DFT-LDA gives a (001)-oriented surface of Al1 Ti1 [I4$_{1}$/amd] (thickness t = 13.1 Å) a DOS within ~0.2 eV of E$_{F}$ of 0.863 states/eV per atom.

mBEEF predicts that Fe3 Ru1 Ti4 [P4/mmm] has a DOS within ~0.2 eV of E$_{F}$ of 0.224 states/eV per atom.

DFT (PBEsol) gives a (100)-oriented surface of Fe1 Ni5 Pd2 [I4/mmm] (thickness t = 3.6 Å) a DOS within ~0.2 eV of E$_{F}$ of 1.405 states/eV per atom, a spin polarisation in the vicinity of the Fermi level of -72.75 % and a max. atomic spin moment m$_{s}$ of 2.998 μ_B.

TM predicts that Ir1 Ru2 Si3 [P4/mmm] has a DOS within ~0.2 eV of E$_{F}$ of 0.487 states/eV per atom.

r2SCAN+rVV10 predicts that a two-dimensional crystal of Se2 Sn1 Te2 Ti1 [P2/m] (1 layer thick) (remark: doubtful: the k-mesh, or the interpolation on it, may be too coarse) has a DOS within ~0.2 eV of E$_{F}$ of 0.253 states/eV per atom.

r2SCAN meta-GGA gives a (101) film of CaCu4Zn4 (about 11 Å thick (on the ordered crystal's own axes)) a DOS within ~0.2 eV of E$_{F}$ of 0.416 states/eV per atom.

GAM gives Cr1 S6 V2 [C2/m] a DOS within ~0.2 eV of E$_{F}$ of 0.516 states/eV per atom, a spin polarisation in the vicinity of the Fermi level of 87.87 % and a max. atomic spin moment m$_{s}$ of 2.809 μ_B.

optPBE-vdW predicts that O1 Zr3 [R$\bar{3}$c] has a DOS within ~0.2 eV of E$_{F}$ of 0.453 states/eV per atom.

HSE12s predicts that a (110)-oriented surface of Cu5 Sc1 Y4 [P4/mmm] (thickness t = 9.6 Å) has a DOS within ~0.2 eV of E$_{F}$ of 0.782 states/eV per atom.

r2SCAN+SOC predicts that a (001)-oriented surface of S1 Sc3 Se2 [Immm] (thickness t = 5.7 Å) has a DOS within ~0.2 eV of E$_{F}$ of 0.518 states/eV per atom.

DFT (PBEsol) predicts that a (10$\bar{1}$0)-oriented surface of Pd7 Pt2 [P$\bar{6}$2m] (thickness t = 13.1 Å) has a DOS within ~0.2 eV of E$_{F}$ of 2.061 states/eV per atom.

r2SCAN meta-GGA gives Zr4NiGa [I422] a DOS within ~0.2 eV of E$_{F}$ of 1.045 states/eV per atom.

r2SCAN meta-GGA gives a (100)-oriented slab of Ir1 Zn8 (around 8 Å thick, {110} surface in the parent cubic setting, substitutional Hg on the outermost Zn sites) a DOS within ~0.2 eV of E$_{F}$ of 0.346 states/eV per atom.

HSE06 hybrid DFT gives Al5 Ba1 Sc4 [P4/mmm] a DOS within ~0.2 eV of E$_{F}$ of 0.413 states/eV per atom.

DFT-LDA gives a (11$\bar{2}$0)-oriented surface of Pd3 Sc2 Sn2 [R3m] (thickness t = 9.1 Å) a DOS within ~0.2 eV of E$_{F}$ of 0.765 states/eV per atom.

r2SCAN meta-GGA predicts that N1 Sc2 Y1 [R$\bar{3}$m] has a DOS within ~0.2 eV of E$_{F}$ of 1.151 states/eV per atom and a Fermi-surface average of v$_{F}$ of 1.929 10⁵ m/s.

GAM gives a (10-11) film of Fe4Ni (about 8 Å thick ({733} on the underlying cubic axes)) a DOS within ~0.2 eV of E$_{F}$ of 1.005 states/eV per atom, a spin polarisation in the vicinity of the Fermi level of -70.79 % and a max. atomic spin moment m$_{s}$ of 2.988 μ_B.

DFT (PBEsol) gives a (110) film of Y2ZnIn (about 10 Å thick, with Al for the outermost In) a DOS within ~0.2 eV of E$_{F}$ of 1.091 states/eV per atom.

optB88-vdW gives the (100) surface of CaIrGa3 [I4mm] (4.2 Å film) a DOS within ~0.2 eV of E$_{F}$ of 0.667 states/eV per atom.

DFT (PBEsol) gives a (100)-oriented surface of Ge2 Sn1 [C2/m] (H-terminated 18.9 Å slab) a DOS within ~0.2 eV of E$_{F}$ of 0.022 states/eV per atom.

DFT (PBEsol) gives AuNiSb [F-43m] a DOS within ~0.2 eV of E$_{F}$ of 0.536 states/eV per atom, a Fermi-surface average of v$_{F}$ of 7.380 10⁵ m/s, a G$_{Hill}$ of 21.48 GPa, a polycrystalline Young's modulus (Hill) of 61.01 GPa, a single-crystal elastic constant C11 of 160.9 GPa and a single-crystal elastic constant C12 of 111.2 GPa.

r2SCAN+SOC predicts that the (110) surface of LaSc5Rh4 [P4/mmm] (9.1 Å film) has a DOS within ~0.2 eV of E$_{F}$ of 0.764 states/eV per atom.

DFT (PBEsol) gives Au1 Pt1 [P4/nmm] a DOS within ~0.2 eV of E$_{F}$ of 0.974 states/eV per atom and a Fermi-surface average of v$_{F}$ of 3.841 10⁵ m/s.

DFT (PBEsol) predicts that the (100) surface of YbRu2Ge2 [I4/mmm] (6.3 Å film) (remark: doubtful: the average over energy may be far from the value at the Fermi level itself, and can even change the other way) has a DOS within ~0.2 eV of E$_{F}$ of 2.396 states/eV per atom.